DFT results

* Sn3IrLa4 (#25): r2SCAN CIE 1976 lightness 72, redness (a*) 2, CIE b* -1, chroma in the CIE L*a*b* colour space 2